Within optB88-vdW//r2SCAN+rVV10, the reaction [C4H9S]* + HfCp(OMe)3 → OMe* + [C4H9S]Hf(C5H5)(OMe)2 (HfCp(OMe)3 = (cyclopentadienyl)trimethoxohafnium) at a full inhibitor layer of butanethiol (bound by BuSH → C4H9S* + ½ H2; 5.7 per nm²), less one molecule per cell, on clean (0001) facet of Ru (1.57 nm² supercell) (remark: not checked against measurements; the separated products may be too high) is found to have an energy of the separated products relative to the separated reactants of 2.01 eV.
SiCl3CH3* → CH3* + SiCl3* on Si-terminated C54-TiSi2(111) was studied in optB88-vdW//rev-vdW-DF2 (remark: not checked against measurements), where its ΔE_rxn (species adsorbed separately) equals -0.09 eV.
Within ωB97M-V//r2SCAN+rVV10 with a CCSD(T) cluster correction, the reaction H(g) + H* → H2(g) (abstraction by a radical) at a surface Si atom on Si(001)-(2×1)-H surface, one Ge atom located just below the surface reaction site (2.36 nm² surface cell) (remark: not checked against measurements) is found to have an overall reaction energy, from separated reactants to separated products of -1.04 eV, an energy of the adsorbed products relative to the separated reactants, before desorption of -1.07 eV and a desorption energy E_des (gaseous product) of 0.03 eV.
Within r2SCAN+rVV10, the reaction Ru(EtCp)2 → C14H17Ru* + H* (by C-H scission; Ru(EtCp)2 = bis(ethylcyclopentadienyl)ruthenium) at a full inhibitor layer of (dimethylamino)trimethylsilane (bound by SiMe3(NMe2) → SiC5H14N* + ½ H2; 2.0 per nm²), less one molecule per cell, on clean (110) facet of Mo (1.54 nm² supercell) (remark: not checked against measurements) is found to have a reaction energy from the separated reactants to the adsorbed products of -2.68 eV.
Within r2SCAN+rVV10//rev-vdW-DF2, the reaction Pt(CH3)3(Cp)* → Pt(CH2)(CH3)2(Cp)* + H* on Si-terminated PtSi(011) (axes b < a < c) (remark: this method puts whole depositions too far uphill) is found to have a ΔE_rxn (species adsorbed separately) of -2.67 eV.
the reaction Al(EtCp)I2* → Al(EtCp)I* + I* on Al/Ir-terminated IrAl(110) was studied in rev-vdW-DF2 (remark: this method puts whole depositions too far uphill), where its ΔE_rxn (species adsorbed separately) equals -0.43 eV.
SiH3Cl* → SiH2Cl* + H* on the Si-terminated TaSi2(10-12) surface was studied in r2SCAN+rVV10//rev-vdW-DF2 (remark: not checked against measurements), where its ΔE_rxn (species adsorbed separately) equals -0.50 eV.
the surface reaction NH3* → NH2* + H* on the Al-terminated γ-TiAl(110) surface was studied in r2SCAN+rVV10//rev-vdW-DF2 (remark: not checked against measurements; the slab's lower magnetic state isn't used), where its ΔE_rxn (species adsorbed separately) equals -0.70 eV.
Within RPBE//rev-vdW-DF2, SiCl2F2* dissociation to SiCl2F* + F* on Ni-terminated δ-Ni2Si(100) (cell axes ordered b < a < c) (remark: not checked against measurements) is found to have a ΔE_rxn (species adsorbed separately) of -0.19 eV.
The reaction [C2F3O2]* + HfCl4 → Cl* + [C2F3O2]HfCl3* at a full inhibitor layer of CF3COOH (bound by CF3COOH + OH* → C2O2F3* + H2O; 4.2 per nm²), less one molecule per cell, on a-HfO2 with a surface OH coverage of 6.7 per nm² (1.19 nm² supercell) was studied in r2SCAN+rVV10 (remark: not checked against measurements; one patch of a glass that a learned potential made), where its reaction energy from the separated reactants to the adsorbed products equals -0.50 eV.
Within r2SCAN+rVV10//rev-vdW-DF2, the surface reaction HF* + O* → OH* + F* on the Rh(111) surface (remark: not checked against measurements; the slab's lower magnetic state isn't used) is found to have a ΔE_rxn (species adsorbed separately) of -0.18 eV.
Within optB88-vdW//rev-vdW-DF2, TiI* + * → Ti* + I* on Al-terminated Al3Ti(110), with * a surface site (remark: this method puts whole depositions too far uphill) is found to have a ΔE_rxn (species adsorbed separately) of 0.76 eV.
The reaction Si-H* + Ru(EtCp)2 → Si-Ru(EtCp)* + EtCpH (Ru(EtCp)2 = bis(ethylcyclopentadienyl)ruthenium) on 4H-SiC(0001) with 1 ML of H (one atop each surface Si) (0.98 nm² supercell) was studied in r2SCAN+rVV10 (remark: not checked against measurements; on the hexagonally stacked one of this polytype's two terraces; the gaseous product is hardly bound there), where its reaction energy from the separated reactants to the adsorbed products equals 2.74 eV.
Within RPBE//rev-vdW-DF2, the reaction of adsorbed SiBr with adsorbed H to give adsorbed HBr and adsorbed Si on the Si-terminated (112) surface of tetragonal MoSi2 (remark: not checked against measurements; the surface itself rearranges) is found to have a ΔE_rxn (species adsorbed separately) of 1.19 eV.
Within RPBE//rev-vdW-DF2, the reaction cyclo[CH2CH2CH2CH2CH2]* → cyclo[CH2CH2CH2CH2CH]* + H* on Si-terminated NiSi2(111) (remark: not checked against measurements) is found to have a ΔE_rxn (species adsorbed separately) of -0.15 eV.
Within HSE06-D3(BJ)//r2SCAN+rVV10, the reaction NH2* + benzaldehyde → N=C7H6* + H2O on a-Si3N4 surface bearing 4.3 NH2 groups and 4.3 NH groups per nm² (1.16 nm² supercell) (remark: not checked against measurements; its edge-sharing tetrahedra may be unusually reactive; one patch of a glass that a learned potential made; the slab has a lower form) is found to have a reaction energy from the separated reactants to the adsorbed products of -0.85 eV, an energy of the separated products relative to the separated reactants of -0.23 eV and a desorption energy E_des of the gas-phase product of 0.62 eV.